DFT results

Q: What does r²SCAN give for the (2 1 0) ThAs2 surface in Pnma, No. 62?
A: The E_vac − EF is 3.7 eV.

Task: estimate the r2SCAN+rVV10 result for the (1 0 0) ordered In0.5Al0.5Se surface in I4/mcm, No. 140.
Answer: E_vac − EF 5.2 eV

Task: estimate the r2SCAN+rVV10 result for the (0 1 1) ZrAgCsTe3 surface in Cmcm, No. 63.
Answer: E_vac − EF 4.2 eV

Task: estimate the r²SCAN result for the (1 1 2) In2PdCa surface in Cmcm, No. 63.
Answer: E_vac − EF 3.9 eV

Q: What does GGA-PBEsol give for the (0 1 3) PtZrSi surface in Pnma, No. 62?
A: The E_vac − EF is 4.3 eV.

Q: What does r²SCAN give for the (301) surface of LaMg4Al2 in P42/mnm?
A: The E_vac − EF is 3.5 eV.

Task: estimate the r²SCAN result for the (1 1 1) RhPrSi2 surface in Cmcm, No. 63.
Answer: E_vac − EF 4.1 eV

Task: estimate the r2SCAN+rVV10 result for the (0 1 0) Ce2Te5 surface in Cmcm, No. 63.
Answer: E_vac − EF 5.1 eV

Task: estimate the r²SCAN result for the (2 0 1) Cr2V2C3 surface in C2/m, No. 12.
Answer: E_vac − EF 4.1 eV

Q: What does r²SCAN give for the (010) surface of MAB phase Mn2AlB2 in Cmmm?
A: The E_vac − EF is 4.0 eV.

Q: What does r2SCAN+rVV10 give for the (10-10) SnY3N2 surface in P63/mmc, No. 194?
A: The E_vac − EF is 2.9 eV.

Task: estimate the r²SCAN result for the (1 1 -2) VTi5C4 surface in C2/m, No. 12.
Answer: E_vac − EF 3.8 eV